Ba2Au3In (space group Fmmm); r²SCAN; electronic DOS at the Fermi energy: 0.65 per eV per atom
NbMoGaC (space group P63mc); r²SCAN; L* (CIELAB colour): 73; a* value: 2; b*: -5; CIELAB chroma: 6
Ca3Pd2Si2 (space group Pbcm); r²SCAN; minimum palladium–silicon bond distance d_min: 2.51 angstrom; minimum calcium–silicon bond distance d_min: 2.98 angstrom; minimum calcium–palladium bond distance d_min: 3.00 angstrom
ordered SrAu2In0.5Al1.5 (space group P-4m2); r²SCAN; minimum gold–aluminum bond distance d_min: 2.55 angstrom; minimum gold–indium bond distance d_min: 2.75 angstrom; minimum strontium–gold bond distance d_min: 3.42 angstrom
Co2ZnC (space group R3m); r²SCAN; Co 3d partial density of states at the Fermi level per eV per Co atom: 0.76; Zn 3d partial density of states at the Fermi level per eV per Zn atom: 0.008; C 2p partial density of states at the Fermi level per eV per C atom: 0.20
SrInSi (space group C2/m); r²SCAN; unscreened Drude plasma energy: 4.21 eV; smallest eigenvalue of the unscreened plasma frequency tensor: 3.32 eV; first (lowest) plasmon energy: 12.12 eV; plasmonic figure of merit −ε′/ε″ at 633 nm: 0.02; solar absorptivity of the opaque material: 47 %; luminous transmittance of a 10 nm thick film: 37 %
Sr3Ca4Sn3N2 (space group Cmmm); r²SCAN; Sr 4d partial density of states at the Fermi level per eV per Sr atom: 0.10; Ca 3d partial density of states at the Fermi level per eV per Ca atom: 0.079; Sn 5s partial density of states at the Fermi level per eV per Sn atom: 0.041; Sn 5p partial density of states at the Fermi level per eV per Sn atom: 0.35; N 2p partial density of states at the Fermi level per eV per N atom: 0.030
HfZrNi10 (space group Pmmm); r²SCAN; ωp: 4.00 eV; rms Fermi velocity ⟨v_F²⟩^(1/2): 3.05 ×10⁵ m/s; product of resistivity and mean free path: 10.5 ×10⁻¹⁶ Ω m²; lowest plasma frequency ωp: 3.72 eV; maximum Drude plasma frequency: 4.43 eV; ρλ product along the best axis: 8.21 ×10⁻¹⁶ Ω m²
PbMn3(PO4)3 (space group Imma); r²SCAN+U shifted to the HSE06 gap; static refractive index n(0): 1.92; high-frequency relative permittivity: 3.68; real part of the complex refractive index at 589 nm: 1.91; long-wavelength Δn: 0.212; Δn at 589 nm: 0.320; absorption threshold for vertical transitions at α = 1 μm⁻¹: 1.60 eV
Ca3Pt4Cd8 (space group Fm-3m); r²SCAN; rigidity modulus: 26.8 GPa; modulus of elasticity: 72.9 GPa; Poisson's ratio (μ): 0.36; crystal density: 9.62 g/cm3; bulk modulus: 86.8 GPa; universal elastic anisotropy (AU): 1.8
Ba2AgSn (space group Fm-3m); r²SCAN; rigidity modulus: 9.7 GPa; modulus of elasticity: 26.1 GPa; Poisson's ratio (μ): 0.35; crystal density: 5.71 g/cm3; bulk modulus: 28.3 GPa; universal elastic anisotropy (AU): 4.6
CsTl2RhF6 (space group P21/c); r²SCAN; heat of formation: -2.15 eV per atom